formula & case & theory & remark & result \\
\hline
a-InGaZnO4 at a low density of 5.24 g/cm³ & O atom (bonded to 1 In and 2 Zn at 1.89 to 2.03 Å), defect-free, quenched sample 7 & r2SCAN with semicore states & such values missed their lab check; a learned potential made the glass; the sign means little, as η is near 1 & ¹⁷O quadrupole coupling constant (C_Q) 3.48 MHz \\
amorphous In-Ga-Zn oxide (In:Ga:Zn = 1:1:2) & O atom (bonded to 1 In and 3 Zn; 2.71 Å from the defect) at an O vacancy holding one H (charge -1; as H on metal; the missing O was bonded to 1 In, 1 Ga and 2 Zn; nearest metals Zn at 2.0 Å, Ga at 2.0 Å, In at 2.1 Å, Zn at 2.3 Å and Zn at 3.4 Å) & HSE06 on r2SCAN geometries & such values missed their lab check; a learned potential made the glass; it may ionize in a larger cell; metals trap two of the electrons, and in HSE06 such forms are almost never as stable as charge +1 & ¹⁷O quadrupole coupling constant (C_Q) 5.48 MHz \\
amorphous In-Ga-Zn oxide (In:Ga:Zn = 2:1:2) & O atom (bonded to 1 In and 2 Zn; 3.07 Å from the defect) at an O vacancy holding one H (charge -1; as H on metal; the missing O was bonded to 3 In; nearest metals In at 2.1 Å, In at 2.1 Å, In at 2.2 Å, Ga at 3.3 Å and In at 3.3 Å) & LAK on r2SCAN geometries & such values missed their lab check; a learned potential made the glass; metals trap two of the electrons, and in HSE06 such forms are almost never as stable as charge +1 & ¹⁷O quadrupole coupling constant (C_Q) 3.45 MHz \\
amorphous In-Ga-Zn oxide (In:Ga:Zn = 10:1:1) & O atom (bonded to 3 In and 1 Ga; 3.90 Å from the defect) at an O vacancy holding two H (charge +2; as one H on metal and a hydroxyl; the missing O was bonded to 3 In and 1 Zn; nearest metals In at 1.9 Å, In at 2.3 Å, Zn at 2.6 Å, In at 2.8 Å and In at 3.4 Å) & r2SCAN & such values missed their lab check; a learned potential made the glass & ¹⁷O quadrupole coupling constant (C_Q) -3.12 MHz; electric-field-gradient (EFG) asymmetry η 0.78 \\
amorphous gallium-zinc oxide (1:2 Ga:Zn) & O atom (bonded to 1 Ga and 2 Zn; 1.59 Å from the defect) at an O vacancy holding two H (charge +2; as one H on metal and a hydroxyl; the missing O was bonded to 2 Ga and 1 Zn; nearest metals Ga at 1.8 Å, Ga at 1.9 Å, Zn at 2.3 Å, Zn at 2.7 Å and Zn at 3.6 Å) & LAK on r2SCAN geometries & such values missed their lab check; a learned potential made the glass & ¹⁷O quadrupole coupling constant (C_Q) 3.24 MHz \\
amorphous In-Ga-Zn-O (In:Ga:Zn = 5:1:6) & O atom (bonded to 3 In and 1 Zn at 1.98 to 2.38 Å), defect-free, quenched sample 2 & r2SCAN with semicore states & such values missed their lab check; a learned potential made the glass & ¹⁷O quadrupole coupling constant (C_Q) -1.71 MHz \\
amorphous In-Ga-Zn oxide (In:Ga:Zn = 1:2:1) & O atom (bonded to 2 In, 1 Ga and 1 Zn; 2.91 Å from the defect) at an O vacancy holding two H (charge +2; as one H on metal and a hydroxyl; the missing O was bonded to 1 Ga and 3 Zn; nearest metals Zn at 1.8 Å, Zn at 1.9 Å, Zn at 2.1 Å, Ga at 2.4 Å and In at 3.4 Å) & HSE06 on r2SCAN geometries & such values missed their lab check; a learned potential made the glass & ¹⁷O quadrupole coupling constant (C_Q) 2.81 MHz \\
amorphous indium-gallium oxide (2:1 In:Ga) & O atom (bonded to 2 In and 1 Ga at 1.88 to 2.16 Å), defect-free, quenched sample 1 & r2SCAN with semicore states & such values missed their lab check; a learned potential made the glass & ¹⁷O quadrupole coupling constant (C_Q) 5.29 MHz \\